Calculations on Rb$_{2}$BaAu$_{4}$ (space group I$\bar{4}$2d) with r2SCAN meta-GGA yield a net moment of 0.00 μB per atom. With r2SCAN+rVV10, we obtain for CsK$_{2}$In$_{2}$AlSe$_{6}$ (space group C2) a net moment of 0.00 μB per atom.